Computed values

* cubic intermetallic CrRh3 (111) (Pm-3m), 4.3 Å thin film: r2SCAN meta-GGA (remark: doubtful) WF 4.96 eV
* tetragonal intermetallic Nb5W2 (100) (I4/mmm), 4.8 Å thin film: r²SCAN+SOC WF 3.56 eV
* tetragonal intermetallic Ti2Pt (100) (I4/mmm), 9.4 Å thin film: MS-PBEl WF 3.64 eV
* tetragonal intermetallic Ti2Nb5Mo (100) (I4/mmm), 9.1 Å thin film: rev-vdW-DF2 WF 4.84 eV
* trigonal indium aluminum arsenide (In2AlAs3) (P-3m1), (10-10) facet, 13.6 Å thin film: DFT (PBEsol) WF 4.43 eV
* tetragonal tantalum nickel phosphide (TaNi4P2) (P4_2/mnm), (001) facet, 3.5 Å thin film: r2SCAN meta-GGA WF 4.77 eV
* intermetallic YAuCuIn, film, in (110) orientation,, t ≈ 10 Å, outermost Au atoms replaced with Pt: HSE06 hybrid DFT WF 3.71 eV
* monoclinic lanthanum ruthenium telluride (La6RuTe5) (C2/m), (010) facet, 13.4 Å thin film: DFT (PBEsol) WF 3.21 eV
* intermetallic IrCo2Ni, film, in (11-20) orientation,, ca. 8 Å thick: HSE06 hybrid DFT (remark: doubtful: the run may have ended in a false, metastable or unconverged electronic or spin state) WF 4.31 eV
* trigonal titanium aluminum oxide (Ti6Al2O) (P-3m1), (0001) facet, 9.3 Å thin film: r2SCAN meta-GGA WF 4.51 eV
* tetragonal intermetallic ScZrRuIn (110) (P4mm), 6.8 Å thin film: DFT-LDA WF 4.24 eV
* tetragonal intermetallic Sc3Co2Pd (110) (P4/mmm), 6.7 Å thin film: BEEF-vdW (remark: doubtful) WF 4.04 eV
* manganese gallium silicide (Mn2Ga2Si), film, in (0001) orientation,, thickness: approx. 10 Å, indexing: ordered cell, substitution: In for outermost Ga: HSE06 hybrid DFT (remark: doubtful) WF 4.33 eV
* monoclinic intermetallic Sr3PdCu (100) (P2_1/m), 14.1 Å thin film: r²SCAN+rVV10 WF 3.11 eV
* YCoAl2, (001) film, about 14 Å thick, with Ge for the outermost Al: HISS WF 4.35 eV
* Ti8Ta (I4/mmm), (110) surface, 12.2 Å film: HSE06 hybrid DFT WF 3.87 eV